Crystal; Symmetry; Theory; Density of states at the Fermi energy [per eV per atom]
Ba3Sr2Au4; C2/m, monoclinic; r2SCAN; 0.64
Ag2Au2Bi; C2/m; r2SCAN; 0.25
Cu6TiGeS8; F-43m, cubic; r2SCAN; 0.90
Mg2MoNi9; R3m; r2SCAN; 0.65